{"compound": "NbPd6Sn", "space_group": "P4/mmm", "method": "DFT (r2SCAN)", "shortest Nb–Pd bond length [Å]": 2.75, "NN Pd–Pd separation [Å]": 2.75, "shortest Pd–Sn bond length [Å]": 2.80}
{"compound": "GaZr4N2S", "space_group": "P-6m2", "method": "DFT (r2SCAN)", "bulk modulus B [GPa]": 165}
{"compound": "NiPt2Sn4", "space_group": "C2/m", "method": "DFT (r2SCAN)", "elastic constant C11 [GPa]": 208, "elastic constant C12 [GPa]": 65.8, "elastic constant C13 [GPa]": 65.4, "elastic constant C22 [GPa]": 109, "elastic constant C23 [GPa]": 90.9, "elastic constant C33 [GPa]": 137}
{"compound": "NiInIO6", "space_group": "P42nm", "method": "r²SCAN shifted to the HSE06 gap", "refractive index at 589 nm (E ⊥ c)": 2.06, "c-axis refractive index at 589 nm": 2.13}
{"compound": "Zr6RhBi", "space_group": "Pm-3", "method": "DFT (r2SCAN)", "interband ε2 at 3 eV": 10, "interband ε2 at 5 eV": 8.4}
{"compound": "BaIn2TiF8", "space_group": "P2/m", "method": "r²SCAN+U shifted to the HSE06 gap", "n (λ = 589 nm, E at 29° to c)": 1.81, "refractive index for 589 nm light polarised parallel to the b-axis": 1.95, "real part of the refractive index at 589 nm with the electric field 32° off the a axis": 1.99}
{"compound": "LiTl2AgF8", "space_group": "P-1", "method": "DFT (r2SCAN)", "mean Bader charge on lithium atoms [e]": 0.93, "mean Bader charge on thallium atoms [e]": 1.96, "mean Bader charge on silver atoms [e]": 0.84, "mean Bader charge on fluorine atoms [e]": -0.71}
{"compound": "HfZr2Ir2CuAl3", "space_group": "Amm2", "method": "DFT (r2SCAN)", "L* (CIELAB colour)": 79, "CIELAB a*": 1, "b*": 1, "C* value in CIELAB color space": 1}
{"compound": "La2Pt4GaSn3", "space_group": "P-4m2", "method": "DFT (r2SCAN)", "calculated bandgap [eV]": 0.00}
{"compound": "Sc4Ir2Pt", "space_group": "R-3m", "method": "DFT (r2SCAN)", "density of states at the Fermi level with spin-orbit coupling [per eV per atom]": 0.55, "cohesion energy calculated with SO coupling [eV per atom]": 5.92}
{"compound": "AuSeO3", "space_group": "P-1", "method": "r²SCAN+rVV10", "me* at 18° from a [m0]": 1.2, "electron effective mass at 9° from [11−1] [m0]": 3.0, "electron effective mass at 6° from [111] [m0]": 8.1}
{"compound": "K2TlAsF6", "space_group": "P1", "method": "hybrid DFT (HSE06)", "calculated bandgap [eV]": 5.19}
{"compound": "U3Pt3Sb4", "space_group": "I-43d", "method": "DFT (r2SCAN)", "U-projected spin moment magnitude from a calculation with spin-orbit coupling [Bohr magnetons]": 1.97}
{"compound": "SbSe2", "space_group": "Cmcm", "method": "r²SCAN+rVV10", "heat of formation [eV per atom]": -0.15}
{"compound": "La2Pt4GaAs3", "space_group": "P-4m2", "method": "DFT (r2SCAN)", "5d-projected local density of states at the Fermi level per eV per lanthanum atom": 0.38, "4f-projected local density of states at the Fermi level per eV per lanthanum atom": 0.099, "5d-projected local density of states at the Fermi level per eV per platinum atom": 0.27, "4s-projected local density of states at the Fermi level per eV per gallium atom": 0.091, "4p-projected local density of states at the Fermi level per eV per gallium atom": 0.30, "4s-projected local density of states at the Fermi level per eV per arsenic atom": 0.045}
{"compound": "Y2SnTe", "space_group": "R-3m", "method": "r²SCAN+rVV10", "modulus of elasticity in shear [GPa]": 34.4, "Young's modulus [GPa]": 86.1, "lateral contraction ratio ν": 0.25, "volumetric mass density [g/cm³]": 5.90, "incompressibility K [GPa]": 58.1, "universal elastic anisotropy index": 1.3}
{"compound": "Y2MgPt3Ga4", "space_group": "P-4m2", "method": "DFT (r2SCAN)", "modulus of elasticity in shear [GPa]": 29.2, "Young's modulus [GPa]": 81.0, "lateral contraction ratio ν": 0.38, "volumetric mass density [g/cm³]": 9.44, "incompressibility K [GPa]": 116, "universal elastic anisotropy index": 1.5}
{"compound": "Ruddlesden–Popper Sr4Ti3O10", "method": "DFT (r2SCAN)", "modulus of elasticity in shear [GPa]": 99.1, "Young's modulus [GPa]": 247, "lateral contraction ratio ν": 0.25, "volumetric mass density [g/cm³]": 5.06, "incompressibility K [GPa]": 162, "universal elastic anisotropy index": 0.04}
{"compound": "YZr5Ru6", "space_group": "Cmmm", "method": "DFT (r2SCAN)", "mean Bader charge on yttrium atoms [e]": 1.53, "mean Bader charge on zirconium atoms [e]": 1.55, "mean Bader charge on ruthenium atoms [e]": -1.55}
{"compound": "Ba3Ge2As4", "space_group": "C2/c", "method": "r²SCAN+rVV10 shifted to the HSE06 gap", "n∞": 3.12, "ion-clamped dielectric constant": 9.75, "refractive index n (λ = 589 nm)": 3.85, "Δn(λ → ∞)": 0.173, "birefringence value (Δn) at λ = 589 nm": 0.584, "energy at which direct absorption first reaches 1 per micrometre [eV]": 1.47}
{"compound": "Na3BiCl6", "space_group": "C2", "method": "r²SCAN+rVV10", "energy spacing of the two uppermost valence bands [eV]": 0.57}
{"compound": "RbLiAmO3", "space_group": "Cmcm", "method": "DFT (r2SCAN)", "mean atomic volume [Å³/atom]": 16.0}
{"compound": "CsPbF3", "space_group": "R3c", "method": "DFT (r2SCAN)", "bulk/shear modulus ratio": 4.79, "P-wave velocity VP [km s⁻¹]": 2.66, "transverse acoustic velocity [km s⁻¹]": 1.07, "average speed of sound [km s⁻¹]": 1.22, "θD [K]": 129, "minimum lattice thermal conductivity [W/(m·K)]": 0.34}
{"compound": "MnSnSbO6", "space_group": "C2/c", "method": "r²SCAN+U", "Mn-projected spin moment magnitude from a calculation with spin-orbit coupling [Bohr magnetons]": 3.48, "total spin magnetic moment with spin-orbit coupling [μB per formula unit]": 4.00}